Computed values

* Cu4Al (space group P213), under biaxial strain of +2% in the (110) plane, other dimensions fixed: PBEsol (remark: doubtful) density of states within about 0.4 eV of the Fermi energy 0.312 states/eV per atom
* SnVF5 (space group Immm), spins alternating (110) planes: HSE06 (remark: doubtful: it includes the strain energy of another functional's geometry) energy difference E − E_FM (reference initialized as FM) -44.92 meV per V atom
* Co4AuSn5 (space group P4/mmm): BEEF-vdW magnetization M 0.24 Bohr magnetons per atom
* Hg2Cd6S7Se (space group P3m1): GLLB-SC m_h* (harmonic average over directions) 0.401 m_e